intermetallic ZrIrSn [P-62m, No. 189], r2SCAN structure
functional: r2SCAN + Boltzmann transport with a constant relaxation time
remark: this method missed its lab check on Hall coefficients for a constant mean free path; so anisotropic that a polycrystal's value can lie far from the mean; numerically unsure, as it hardly conducts in one direction
low-field ordinary Hall constant at 295 K for a field applied along the a direction (positive if hole-like): 11.6 ×10⁻¹⁰ m³/C
ordinary part of the weak-field Hall coefficient at 295 K for H//c (RH < 0 if electron-like): 61.0 ×10⁻¹⁰ m³/C
ordinary Hall effect (OHE) coefficient averaged over orientations at 295 K (weak field, negative for electrons): 28.1 ×10⁻¹⁰ m³/C

hydroxylated α-Al2O3(0001) termination with 15.3 μ-OH/nm², C atom (in C7H9Ru; bonded to 3 C and Ru) of the adsorbed product of the step O-H* + Ru(EtCp)2 → O-Ru(EtCp)* + EtCpH, coverage 0.73 per nm²
functional: HSE06 ΔSCF on r2SCAN+rVV10 geometries
remark: not checked against measurements; the product may have lower forms
core-level C 1s binding-energy shift (relative to C bonded to 3 C and Ru in gaseous Ru(EtCp)2): -1.03 eV

Si(100)(2×1) with two F atoms per dimer (one on each Si), etch step (*Si)2(*SiF)SiF + HF(g) → (*Si)(*SiF)SiF2 + *SiH (HF breaking the Si-Si back bond; doped with As; As in place of a subsurface Si, two bonds from the site), 1.18 nm² cell
functional: transition-state theory on HSE06-D3(BJ)//r2SCAN+rVV10
remark: r2SCAN+rVV10 missed its lab check on barriers; a state is metallic, and so sensitive to the k-mesh; for very heavy doping, and the dopant's effect is uncertain by about 0.1 eV; its electronic state is in doubt
log10(r/s⁻¹) for barrier crossing per vacant site from the gas at 1 Torr and 25 °C: -19.8
log10(r/s⁻¹) for barrier crossing per vacant site from the gas at 1 Torr and 250 °C: -10.0
log10(r/s⁻¹) for barrier crossing per vacant site from the gas at 1 Torr and 600 °C: -4.6
base-10 logarithm of the first-order rate constant in s⁻¹ for reaction of the adsorbed reactant at 25 °C: -15.7
base-10 logarithm of the first-order rate constant in s⁻¹ for reaction of the adsorbed reactant at 250 °C: -3.7
base-10 logarithm of the first-order rate constant in s⁻¹ for reaction of the adsorbed reactant at 600 °C: 2.7

bare Mo(110) surface, MoCl5 adsorbed on a full inhibitor layer of methanesulfonic acid (bound by MeSO3H → CH3SO3* + ½ H2; 5.9 per nm²), less one molecule per cell,, 1.54 nm² cell
functional: r2SCAN+rVV10
remark: the adsorbed precursor is ionized, so this holds only at about one per cell; the reference layer relaxed to a lower form
closest Cl···H contact, Cl of the molecule to H of an inhibitor: 2.56 Å
height of the precursor's Mo relative to the undisturbed layer's topmost non-H atom: 2.4 Å
Bader charge of the adsorbate: -0.89 e

the first intermediate in the aqueous cleavage of the Si-N bond of Si(NH2)2(OH)-NHSiH3 (a cluster model of silicon nitride) by H3PO4 with H3O⁺, 3 further explicit waters, etchant at 1 mol/L, its parts already together, associative path; at this point: adduct
functional: ωB97M-V/SMD//B3LYP-D4
Si-N WBO (bond to leaving group): 0.80
partial charge on the central Si from IAO population analysis: 1.80 e
IAO charge q(N) of the leaving atom: -1.18 e

silver antimonide Ag3Sb [Pmmn, No. 59], r2SCAN structure, axes a < c < b
functional: LAK + Boltzmann transport with a constant mean free path
remark: not checked against measurements
orbital MR (B ⊥ I, Bλ = 100 T nm, three-axis average): 4.8 %
orbital MR (B ⊥ I, Bλ = 1000 T nm, three-axis average): 130 %
longitudinal orbital magnetoresistance Δρ/ρ at Bℓ = 100 T nm, averaged over three axes: 1.9 %
longitudinal orbital magnetoresistance Δρ/ρ at Bℓ = 1000 T nm, averaged over three axes: 28 %

wurtzite GaN doped with Mg on 18.8% of cation sites and charge-compensated by vacancies on 6.25% of the N sites, stress-free, one quasi-random Ga39Mg9N45 cell
functional: r2SCAN meta-GGA
remark: not checked against measurements
longitudinal acoustic velocity along c (open circuit): 7.63 km s⁻¹

InGaZnO4 (amorphous), O atom (bonded to 2 In, 1 Ga and 1 Zn; 3.69 Å from the defect) at an O vacancy holding one H (charge +1; as H on metal; the missing O was bonded to 2 In and 1 Ga; nearest metals Ga at 1.8 Å, In at 2.2 Å, In at 3.0 Å, Ga at 3.7 Å and Ga at 3.7 Å)
functional: LAK on r2SCAN geometries
remark: such values missed their lab check; a learned potential made the glass
¹⁷O quadrupolar coupling constant C_Q: 2.85 MHz